rhombohedral NbTa$_{6}$ in R$\bar{3}$; HSE06 hybrid DFT; N(E) within ~0.4 eV of E$_{F}$: 1.101 states/eV per atom
trigonal ordered Sr$_{0.5}$Ca$_{0.5}$Pt$_{4}$B in P$\bar{3}$1m, neutral platinum-site vacancy (13-fold site), 36-atom cell; N12; N(E) within ~0.4 eV of E$_{F}$: 0.474 states/eV per atom